DFT results

Q: What does rev-vdW-DF2 give for aniline/TaC(100) (clean surface) (coverage 0.78 per nm², intact)?
A: The minimum N-Ta distance between adsorbate N and surface Ta is 2.41 Å.